Calculated properties

According to PBE0, La₅Si₃ in I4/mcm, #140 has a spin moment per La atom of 0.00 μB.

According to r²SCAN0, C15 LaRu₂ in Fd3̄m, #227 has a spin moment per La atom of 0.30 μB and a spin moment per Ru atom of 1.45 μB.

According to r²SCAN+D4, dhcp La has a spin moment per La atom of 0.00 μB.